r2SCAN run on SrLaGa4 (Immm) finished: bulk modulus = 60 GPa
r2SCAN run on YAu3Zn2 (P63/mmc) finished: bulk modulus = 111 GPa
r2SCAN run on PdPt2In4 (R-3m) finished: bulk modulus = 104 GPa
r2SCAN+rVV10 run on Rb2ZnTiS4 (Fddd) finished: bulk modulus = 22 GPa